DFT results

| Compound | System | Method | Remark | Result |
|---|---|---|---|---|
| CuAu-I GaAlAs2 | C_i, ordered alloy | r2SCAN | the spin is unsure; a lower state may be missing | local moment on the C atom (charge -1, in its PAW sphere) 0.08 μB |
| wurtzite Al0.67Sc0.33N(0001) thin-film capacitor with its top and bottom Pt(111) electrodes shorted together | 8 cation planes thick, ordered alloy with zigzag chains of the rarer cation, fcc Pt strained to fit the film, abrupt single-domain model, with 1/3 N removed and 1/3 O added for each outermost cation at its top interface, polarized toward the top interface | r2SCAN+rVV10 | not checked against measurements | out-of-plane zero-field polarization of the structure in the film's middle (counted from the layered hexagonal structure) 104.2 μC/cm²; electric displacement field in the film's middle 103.3 μC/cm²; out-of-plane strain in the film's middle (relative to the bulk at the same in-plane lattice) -0.2 %; mean out-of-plane polar cation-anion offset in the bulk 0.50 Å |
| clean NiAl(110) slab | C atom (bonded to 3 H and N) of intact adsorbed MeNH2, θ = 1.08 nm⁻² | r2SCAN on r2SCAN+rVV10 geometries | - | Bader charge of C (ground state) 0.28 e; Bader charge of C (with the core hole, counting its charge) -0.83 e; adsorbate's gain of Bader electrons with the core hole (which overstates the charge transfer) 0.37 |
| amorphous WO3, OH coverage 4.1 nm⁻² (native WOx model) | reaction Hf(MeCp)2Me2 → Hf(MeCp)2Me* + Me* (Hf(MeCp)2Me2 = dimethylbis(methylcyclopentadienyl)hafnium), 1.46 nm² slab cell, gas phase at 10 Pa | transition-state theory on rev-vdW-DF2//r2SCAN+rVV10 | this method missed its lab check on sticking probabilities; one patch of a glass that a learned potential made; with estimated vibrations | log10 of the rate constant of the reaction from the adsorbed state in s⁻¹ (250 °C) 4.8 |
| the gas-phase dissociative ionization e⁻ + Au(N2) → Au + N2⁺ + 2 e⁻ | - | PBE0-D3(BJ)//ωB97X-D3(BJ) | not checked against measurements | thermochemical threshold energy at 0 K 15.77 eV |
| amorphous In-Ga oxide (In:Ga = 3:1) | In atom (bonded to 6 O; 3.60 Å from the defect) at interstitial H (charge -1; as a hydroxyl; nearest metals In at 2.6 Å, In at 2.8 Å, In at 2.8 Å, In at 2.9 Å and Ga at 3.0 Å) | r2SCAN | not checked against measurements; a learned potential made the glass; the structure isn't a minimum in HSE06; it may ionize in a larger cell; metals trap two of the electrons, and in HSE06 such forms are almost never as stable as charge +1; includes a lasting rearrangement of the glass; without the cell's charged background, about 0.2 eV higher per unit of positive charge; with the core hole its sign may differ | initial-state In 1s binding-energy shift (relative to its element's mean in the defect-free film) -0.13 eV; initial-state In 1s binding-energy shift (relative to the same atom without the defect) -0.16 eV |
| short-circuited capacitor of (100)-oriented tetragonal Hf0.5Zr0.5O2 (space group P42/nmc) with (110)-oriented molybdenum electrodes | 8 cation planes thick, ordered alloy, clamped to the polar phase's lattice, pseudocubic indices, fourfold axis in the plane along the polar phase's long axis, bcc Mo strained to fit the film, abrupt single-domain model | RPBE on r2SCAN+rVV10 geometries | the same calculation in HSE06 missed its lab check | electron barrier (mean of both interfaces) 0.99 eV; hole barrier (mean of both interfaces) 3.33 eV |
| amorphous phase of In-Ga-Zn-O with 4:2:3 cation stoichiometry | In atom (neighbours O at 2.11, 2.14, 2.30, 2.35, 2.39 and 2.56 Å; nearest metal Ga at 3.03 Å; 2.07 Å from the defect) at an O vacancy (charge +1; the missing O was bonded to 2 In and 1 Ga; nearest metals Ga at 1.7 Å, In at 2.0 Å, In at 2.1 Å, In at 3.1 Å and Ga at 3.2 Å) | HSE06 on r2SCAN geometries | not checked against measurements; a learned potential made the glass; this method's Ga and In couplings were 30 to 70% too small in two measured radicals; the isotropic part lacks core polarization; this form is never the stable one in HSE06 | isotropic ¹¹⁵In hyperfine coupling 1097 MHz; principal ¹¹⁵In hyperfine value (smallest in size) 1051 MHz; principal ¹¹⁵In hyperfine value (middle in size) 1052 MHz; principal ¹¹⁵In hyperfine value (largest in size) 1187 MHz |